Computed values

At the GGA-PBEsol level, the (010) face of ZnSc3Mg [Cmcm] (9.5 Å thick film) shows a surface formation energy of 1.4 J m⁻². According to optB88-vdW, Ag substituting for Ru (site 1 of 3) in Ru2Ge3 [P-4c2] (1 in 16) (remark: doubtful: it includes the strain energy of another functional's geometry) has an energy of substitution of 3.0 eV. According to GGA-PBEsol, GaCo6Fe5 [Immm] has a bulk elastic modulus of 213 GPa. According to r2SCAN-L, La substituting for Y (8-fold site) in Y5Si3 [P63/mcm] (1 in 20) (remark: doubtful: it includes the strain energy of another functional's geometry) has an energy of substitution of 0.5 eV. At the GGA-PBEsol level, the (100) face of Sc4SbTe3 [I4/mmm] (14.5 Å thick film) shows a surface formation energy of 0.4 J m⁻². According to optB88-vdW, Sn2CoCe6 [P-62m] has a D(E) averaged from about 0.4 eV below to about 0.4 eV above EF of 3.817 states/eV per atom. According to r2SCAN+SOC, the Sr_i^0 defect in ZnCa3Sr [Cm] (30-atom supercell, referenced to the pure elements) (remark: doubtful: it includes the strain energy of another functional's geometry) has an E_f of 1.0 eV. At the LDA level, Sn6PtSr2 [P-3m1] (remark: doubtful: it includes the strain energy of another functional's geometry) shows a formation energy from the elements of -0.6 eV/atom. According to HSE12, La2Au3ZnGa4 [P-4m2] has a D(E) averaged from about 0.4 eV below to about 0.4 eV above EF of 0.352 states/eV per atom. At the EAM (force field) level, Cu10NiCo3 [C2] shows a bulk elastic modulus of 129 GPa. At the r²SCAN level, the Ca_Pt^0 defect in PtRuCaSi2 [I-4m2] (simulation box of 25 atoms) shows a mean outward relaxation of the nearest neighbours around the defect of 0.204 Å and a maximum host-atom displacement of 0.204 Å. According to PBEsol+SOC, the (100) face of Co2CeGe2 [I4/mmm] (8.0 Å thick film) has a surface formation energy of 1.7 J m⁻². According to HSE06, the Ca_Ta defect (3-fold site) in TaN [P-62m] (substitution level 1/18) has a D(E) averaged from about 0.4 eV below to about 0.4 eV above EF of 0.130 states/eV per atom. According to r2SCAN+rVV10, the (11-20) surface of Mn2SnF6 [P-31m] (5.5 Å film) has an ionization potential (IP) of 5.7 eV. According to LDA, a (010) thin film of NbTa2P (with a thickness of about 14 Å, orientation given in the ordered crystal's own axes) has a workfunction of 4.1 eV. At the GGA-PBEsol level, the (001) face of NdP5 [P2_1/m] (10.4 Å thick film) (remark: doubtful: the run may have ended in a false, metastable or unconverged electronic or spin state) shows a DOS spin polarization near EF of 88.36 %. According to optB88-vdW, the (11-20) surface of InAl3As2Sb2 [P3m1] (6.4 Å film) has an electron affinity of 4.6 eV. At the r²SCAN level, Cu5Pt3Co [Fmm2] shows a V/N of 13 Å^3/atom. At the HSE06 level, the C_i^0 defect in PdCo4Zr [F-43m] (24-atom supercell, referenced to the pure elements) (remark: doubtful: it includes the strain energy of another functional's geometry) shows an E_f of 1.5 eV. According to r2SCAN+SOC, the V_Nb^0 defect in NbTi4CN4 [R3m] (simulation box of 40 atoms) has a D(E) averaged from about 0.4 eV below to about 0.4 eV above EF of 0.335 states/eV per atom. According to HISS, a (110) thin film of PtLa (about 13 Å thick, with gadolinium in place of the outermost lanthanum) has a workfunction of 3.5 eV. According to r²SCAN, a (100) thin film of Ir2SrSi2 (ca. 8 Å thick, in the ordered crystal's own setting, outermost Ir sites occupied by Ru) has a D(E) averaged from about 0.2 eV below to about 0.2 eV above EF of 0.467 states/eV per atom. According to GGA-PBEsol, the Cu_Co defect in CoRuV6 [Pm-3] (substitution level 1/4) has an energy of substitution of 0.9 eV. At the r²SCAN level, CsLiCuAgBr4 [C2] shows a hole effective mass mh* harmonically averaged over directions of 1.228 mₑ and an E_mix (ref. CsLiCu2Br4 and CsLiAg2Br4, both I222) of 2.026 meV/atom.